Relaxed structures from a DFT study of an SnS-type monolayer of Pb2SeTe (Pb and Se above, Pb and Te below)

They can include metastable forms, forms that only their symmetry keeps from distorting, and reference structures, such as a clean host or a free molecule. Many lattices were held, and may come from another functional.

A free-standing sheet (2 Pb, 1 Se and 1 Te atoms), relaxed in r2SCAN+rVV10 with the lattice free:
4
Lattice="4.5574 0 0 0 4.4864 0 0 0 18" pbc="T T F"
Te 0.131 0 7.484
Pb 2.461 2.243 7.717
Pb 0.371 0 10.476
Se 2.367 2.243 10.517

A free-standing sheet (2 Pb, 1 Se and 1 Te atoms), relaxed in r2SCAN+rVV10:
4
Lattice="4.5574 0 0 0 4.4864 0 0 0 18" pbc="T T F"
Te 0.193 0 7.475
Pb 2.472 2.243 7.73
Pb 0.193 0 10.464
Se 2.472 2.243 10.524

A free-standing sheet (2 Pb, 1 Se and 1 Te atoms), relaxed in r2SCAN+rVV10:
4
Lattice="4.5574 0 0 0 4.4864 0 0 0 18" pbc="T T F"
Te 0.132 0 7.435
Pb 2.46 2.243 7.669
Pb 0.37 0 10.427
Se 2.367 2.243 10.469

A free-standing sheet (2 Pb, 1 Se and 1 Te atoms), relaxed in r2SCAN+rVV10 with the lattice free:
4
Lattice="4.4998 0 0 0 4.4998 0 0 0 18" pbc="T T F"
Te 0.19 0 7.467
Pb 2.44 2.25 7.732
Pb 0.19 0 10.463
Se 2.44 2.25 10.531

A free-standing sheet (2 Pb, 1 Se and 1 Te atoms), relaxed in r2SCAN+rVV10 with the lattice free:
4
Lattice="4.5157 0.0139 0 0.0139 4.5157 0 0 0 18" pbc="T T F"
Te 0.168 4.48 7.478
Pb 2.448 2.258 7.722
Pb 0.299 0.108 10.472
Se 2.392 2.202 10.521

A free-standing sheet (2 Pb, 1 Se and 1 Te atoms), relaxed in r2SCAN+rVV10:
4
Lattice="4.5574 0 0 0 4.4864 0 0 0 18" pbc="T T F"
Te 0.193 4.436 7.48
Pb 2.472 2.23 7.721
Pb 0.193 0.154 10.472
Se 2.472 2.153 10.52

A free-standing sheet (2 Pb, 1 Se and 1 Te atoms), relaxed in r2SCAN+rVV10 while held at one point of the path of reversal:
4
Lattice="4.5574 0 0 0 4.4864 0 0 0 18" pbc="T T F"
Te 0.131 0 7.491
Pb 2.459 2.243 7.724
Pb 0.37 0 10.483
Se 2.368 2.243 10.523

A free-standing sheet (2 Pb, 1 Se and 1 Te atoms), relaxed in r2SCAN+rVV10:
4
Lattice="4.5574 0 0 0 4.4864 0 0 0 18" pbc="T T F"
Te 0.255 0 7.483
Pb 2.482 2.243 7.717
Pb 0.015 0 10.476
Se 2.576 2.243 10.517

A free-standing sheet (2 Pb, 1 Se and 1 Te atoms), relaxed in r2SCAN with the lattice free:
4
Lattice="4.6022 0 0 0 4.5043 0 0 0 18" pbc="T T F"
Te 0.119 0 7.446
Pb 2.488 2.252 7.66
Pb 0.404 0 10.435
Se 2.37 2.252 10.459

A free-standing sheet (2 Pb, 1 Se and 1 Te atoms), relaxed in r2SCAN:
4
Lattice="4.6022 0 0 0 4.5043 0 0 0 18" pbc="T T F"
Te 0.195 0 7.481
Pb 2.496 2.252 7.725
Pb 0.195 0 10.466
Se 2.496 2.252 10.518

A free-standing sheet (2 Pb, 1 Se and 1 Te atoms), relaxed in r2SCAN:
4
Lattice="4.6022 0 0 0 4.5043 0 0 0 18" pbc="T T F"
Te 0.119 0 7.446
Pb 2.488 2.252 7.66
Pb 0.404 0 10.435
Se 2.369 2.252 10.459

A free-standing sheet (2 Pb, 1 Se and 1 Te atoms), relaxed in r2SCAN with the lattice free:
4
Lattice="4.5221 0 0 0 4.5221 0 0 0 18" pbc="T T F"
Te 0.191 0 7.471
Pb 2.452 2.261 7.727
Pb 0.191 0 10.466
Se 2.452 2.261 10.526

A free-standing sheet (2 Pb, 1 Se and 1 Te atoms), relaxed in r2SCAN with the lattice free:
4
Lattice="4.5449 0.0199 0 0.0199 4.5449 0 0 0 18" pbc="T T F"
Te 0.168 4.501 7.486
Pb 2.468 2.277 7.713
Pb 0.32 0.128 10.477
Se 2.398 2.206 10.513

A free-standing sheet (2 Pb, 1 Se and 1 Te atoms), relaxed in r2SCAN:
4
Lattice="4.6022 0 0 0 4.5043 0 0 0 18" pbc="T T F"
Te 0.195 4.443 7.489
Pb 2.496 2.239 7.713
Pb 0.195 0.184 10.477
Se 2.496 2.143 10.511

A free-standing sheet (2 Pb, 1 Se and 1 Te atoms), relaxed in r2SCAN while held at one point of the path of reversal:
4
Lattice="4.6022 0 0 0 4.5043 0 0 0 18" pbc="T T F"
Te 0.142 0.001 7.493
Pb 2.496 2.253 7.718
Se 2.381 2.253 10.515
Pb 0.362 4.503 10.482

A free-standing sheet (2 Pb, 1 Se and 1 Te atoms), relaxed in r2SCAN:
4
Lattice="4.6022 0 0 0 4.5043 0 0 0 18" pbc="T T F"
Te 0.27 0 7.494
Pb 2.504 2.252 7.707
Pb 4.587 0 10.483
Se 2.622 2.252 10.506

A free-standing sheet (2 Pb, 1 Se and 1 Te atoms), relaxed in PBEsol with the lattice free:
4
Lattice="4.4623 0 0 0 4.4493 0 0 0 18" pbc="T T F"
Te 0.163 0 7.392
Pb 2.412 2.225 7.715
Pb 0.27 0 10.384
Se 2.372 2.225 10.51

A free-standing sheet (2 Pb, 1 Se and 1 Te atoms), relaxed in PBEsol:
4
Lattice="4.4623 0 0 0 4.4493 0 0 0 18" pbc="T T F"
Te 0.189 0 7.439
Pb 2.42 2.225 7.767
Pb 0.189 0 10.43
Se 2.42 2.225 10.561

A free-standing sheet (2 Pb, 1 Se and 1 Te atoms), relaxed in PBEsol:
4
Lattice="4.4623 0 0 0 4.4493 0 0 0 18" pbc="T T F"
Te 0.163 0 7.39
Pb 2.413 2.225 7.716
Pb 0.27 0 10.383
Se 2.372 2.225 10.511

A free-standing sheet (2 Pb, 1 Se and 1 Te atoms), relaxed in PBEsol with the lattice free:
4
Lattice="4.4506 0 0 0 4.4506 0 0 0 18" pbc="T T F"
Te 0.188 0 7.437
Pb 2.414 2.225 7.767
Pb 0.188 0 10.43
Se 2.414 2.225 10.562

A free-standing sheet (2 Pb, 1 Se and 1 Te atoms), relaxed in PBEsol with the lattice free:
4
Lattice="4.4542 0.0031 0 0.0031 4.4542 0 0 0 18" pbc="T T F"
Te 0.176 4.438 7.439
Pb 2.413 2.225 7.765
Pb 0.238 0.05 10.432
Se 2.387 2.199 10.56

A free-standing sheet (2 Pb, 1 Se and 1 Te atoms), relaxed in PBEsol:
4
Lattice="4.4623 0 0 0 4.4493 0 0 0 18" pbc="T T F"
Te 0.189 4.426 7.439
Pb 2.42 2.219 7.765
Pb 0.189 0.072 10.431
Se 2.42 2.181 10.561

A free-standing sheet (2 Pb, 1 Se and 1 Te atoms), relaxed in PBEsol while held at one point of the path of reversal:
4
Lattice="4.4623 0 0 0 4.4493 0 0 0 18" pbc="T T F"
Te 0.11 0 7.451
Pb 2.38 2.225 7.752
Pb 0.386 0 10.443
Se 2.341 2.225 10.551

A free-standing sheet (2 Pb, 1 Se and 1 Te atoms), relaxed in PBEsol while held at one point of the path of reversal:
4
Lattice="4.4623 0 0 0 4.4493 0 0 0 18" pbc="T T F"
Te 0.189 4.434 7.46
Pb 2.42 2.22 7.787
Pb 0.189 0.048 10.452
Se 2.419 2.197 10.581

A free-standing sheet (2 Pb, 1 Se and 1 Te atoms), relaxed in LDA:
4
Lattice="4.4113 0 0 0 4.4089 0 0 0 18" pbc="T T F"
Te 0.177 0 7.405
Pb 2.39 2.204 7.719
Pb 0.216 0 10.38
Se 2.375 2.204 10.496

A free-standing sheet (2 Pb, 1 Se and 1 Te atoms), relaxed in LDA with the lattice free:
4
Lattice="4.4104 0.0006 0 0.0006 4.4104 0 0 0 18" pbc="T T F"
Te 0.18 4.403 7.455
Pb 2.39 2.203 7.769
Pb 0.209 0.022 10.43
Se 2.38 2.193 10.545

A free-standing sheet (8 Pb, 4 Se and 4 Te atoms), loosely relaxed in r2SCAN+rVV10:
16
Lattice="9.1149 0 0 0 8.9729 0 0 0 18" pbc="T T F"
Te 0.312 0.029 7.454
Te 4.869 0.062 7.455
Te 0.311 4.549 7.455
Te 4.869 4.516 7.454
Pb 2.591 2.289 7.711
Pb 7.147 2.289 7.712
Pb 2.59 6.776 7.711
Pb 7.148 6.776 7.711
Pb 0.31 0.198 10.452
Se 2.47 2.291 10.51
Se 7.269 2.288 10.51
Pb 0.314 4.381 10.453
Pb 4.868 4.684 10.452
Se 2.711 6.775 10.51
Se 7.027 6.777 10.51
Pb 4.871 8.868 10.453

A free-standing sheet (8 Pb, 4 Se and 4 Te atoms), loosely relaxed in r2SCAN+rVV10:
16
Lattice="9.1149 0 0 0 8.9729 0 0 0 18" pbc="T T F"
Te 0.135 4.43 7.452
Te 4.676 4.43 7.454
Te 0.119 8.917 7.454
Te 4.692 8.916 7.452
Pb 2.406 2.202 7.708
Pb 6.963 2.173 7.707
Pb 2.406 6.659 7.707
Pb 6.963 6.688 7.708
Pb 9.07 4.432 10.45
Pb 4.513 8.918 10.449
Se 2.407 2.092 10.506
Se 6.961 2.282 10.505
Pb 4.856 4.429 10.451
Se 6.964 6.579 10.506
Se 2.404 6.768 10.505
Pb 0.299 8.915 10.451
